Calculated properties

single W adatom on the Cu(100) surface whose outermost layer is one-quarter Pt by r²SCAN+rVV10 (remark: not checked against measurements; a lower route may have been missed; a lower site may have been missed; the adatom is metastable, as it's lower once it enters or rearranges the surface; functionals disagree on its spin; the added element's arrangement is assumed) -> lowest-barrier direction's hop activation energy 0.763 eV, surface exchange barrier 0.457 eV
adsorbed Na monomer on the p(2×2) buckled-dimer phase of clean Si(100) by r²SCAN+rVV10 (remark: this method missed its lab check on barriers; probably depends on the cell's size) -> lowest-barrier direction's hop activation energy 0.145 eV